DFT results

Task: estimate the vdW-DF-C09 result for the (1 0 0) surface plane of CsRbS4Sb2 (C2, No. 5) (thickness t = 15.8 Å).
Answer: ionisation energy 4.11 eV

Task: estimate the r2SCAN meta-GGA result for a W-for-Zn substitution in ilmenite-type zinc tin trioxide (site fraction 1/8) (remark: doubtful: the result may have an error that comes from the set-up or the analysis).
Answer: maximum site-projected spin moment 1.074 μ_B

Q: What does r2SCAN+rVV10 give for BiGaO3 (P21/c, No. 14)?
A: The volume is 13.8 Å³ per atom.

Task: estimate the HSE06+D3(BJ) result for a neutral In interstitial in In2Sb2SeTe5 (Cm, No. 8) (30-atom host supercell, chemical potentials taken from the elemental phases) (remark: doubtful: it includes the strain energy of another functional's geometry).
Answer: energy of formation 0.45 eV

Q: What does HSE06 hybrid DFT give for the (0 1 0) surface plane of La5Sb6Y (C2/m, No. 12) (thickness t = 20.4 Å)?
A: The calculated band gap Eg is 0.00 eV.

Q: What does DD-PBE0+SOC give for an Au-for-Ag substitution in AgCu2PS4 (Pmn21, No. 31) (site fraction 1/4)?
A: The calculated largest gap near EF is 1.940 eV and the calculated energy gap between occupied and unoccupied states is 1.940 eV.

Task: estimate the optPBE-vdW result for a neutral Cu-site vacancy (site 3 of 3) in Cu5Rh3 (R-3m, No. 166) (32-atom cell, Rh-rich growth conditions) (remark: doubtful: it includes the strain energy of another functional's geometry).
Answer: energy of formation 1.05 eV

Q: What does HSE06+D3 give for F2HfO6P2 (P-3m1, No. 164)?
A: The a-axis lattice constant is 5.403 Å, the unit-cell parameter c is 6.042 Å, the density ρ is 4.071 g/cm3, the average nearest-neighbor distance ⟨dNN⟩ is 1.558 Å and the average interlayer spacing is 6.042 Å.